Calculated properties

Formula  Space group  System  measured  Theory  Remark  Result
HfN4Nb2Zr  P3m1  (11-20) facet, thickness t = 7.6 Å  -  HSE06  doubtful: it includes the strain energy of another functional's geometry  surface energy 2.6 J/m²
CrGe (chromium monogermanide)  -  (10-10) slab, around 12 angstroms thick, outermost germanium swapped out for lead  -  BEEF-vdW  doubtful  electronic density of states near the Fermi level (within about 0.2 eV) 0.792 states/eV per atom; spin polarization ratio near the Fermi energy 1.48 %; largest local magnetic moment (spin contribution) 0.820 Bohr magnetons
CoMnO4  C2/m  nanosheet, thickness of 2 layers  -  r²SCAN+D3(BJ)  -  cleavage energy 0.3 J/m²
chalcopyrite Sb2SiZn  -  selenium at the antimony position, 1 of 32 replaced  -  r²SCAN+SOC  doubtful: it includes the strain energy of another functional's geometry  substitution energy 0.3 eV
AcOPZn  R-3m  neutral hydrogen interstitial, 32-atom cell, chemical potentials of the pure elements  -  LDA  doubtful: it includes the strain energy of another functional's geometry  ΔEf 1.0 eV
AlCuNi2  I4/mmm  (100) facet, thickness t = 7.4 Å  -  r²SCAN+rVV10  -  surface energy 2.5 J/m²
Nb7S12  C2/m  sheet, 2 layers  -  r²SCAN+D3(BJ)  -  electronic density of states near the Fermi level (within about 0.2 eV) 0.523 states/eV per atom
MgTe (magnesium telluride)  Pmmn  -  MgTe (wurtzite (B4), P63mc): formation enthalpy = -208 kJ/mol, or -1.08 eV/atom (298 K)  LAK  doubtful: it includes the strain energy of another functional's geometry  ΔHf -0.9 eV per atom
Al7Zn2  P-31m  (10-10) facet, thickness t = 4.2 Å  -  r2SCAN  -  surface energy 1.0 J/m²
Ni3Si2Zr  P6/mmm  -  -  r2SCAN  -  electronic density of states near the Fermi level (within about 0.4 eV) 0.504 states/eV per atom; spin polarization ratio near the Fermi energy -7.46 %; largest local magnetic moment (spin contribution) 0.411 Bohr magnetons
B3Si  C2/m  Zn substituting for B (site 4 of 4), 1 in 48  -  r2SCAN  -  lattice parameter a 10.55 Å; unit-cell parameter b 12.58 Å; cell parameter along the c axis 6.264 Å; average nearest-neighbor distance at the 6-coordinate dopant site 2.069 Å; relative change in mean atomic volume 1.585 %
CdSe3Te3Zn5  Cm  -  -  r2SCAN  -  lattice parameter a 15.71 Å; unit-cell parameter b 4.216 Å; cell parameter along the c axis 9.994 Å
Sn2Ta  P6_222  -  -  OFR2  doubtful: it includes the strain energy of another functional's geometry  ΔHf 0.1 eV per atom
2H-niobium disulfide  -  scandium at the niobium position, 25% Sc substitution  -  rMS-RPBEl  -  electronic density of states near the Fermi level (within about 0.4 eV) 0.669 states/eV per atom
AsCl2Hg2  C2/m  neutral native arsenic interstitial, 40-atom cell, chemical potentials of the pure elements  -  PBEsol  -  ΔEf 1.3 eV
Ba3Au  Cmcm  (110) surface, 4.2 Å film  -  r2SCAN  doubtful  electronic density of states near the Fermi level (within about 0.2 eV) 1.310 states/eV per atom